First-principles data

Compound	Space group	System	Theory	Mobility of electrons at 600 K by AMSET [cm²/(V s)]	Mobility of electrons at 600 K by AMSET along the second-best axis [cm²/(V s)]	Share of polar phonons in the pure crystal's scattering of electrons at 600 K [%]	Rate at which polar phonons scatter electrons in the pure crystal at 600 K [per ps]	Mobility with 10¹⁹ electrons per cm³ at 600 K by AMSET [cm²/(V s)]	Conductivity with 10¹⁹ electrons per cm³ at 600 K by AMSET [S/cm]
BaCaSn	Pnma	temperature: 600, bands: hse06, carriers: electrons, doping: 19	AMSET without the carriers' screening of phonons (r²SCAN's bands fitted to HSE06's, with spin-orbit coupling)	53	27	96	97.9	48	77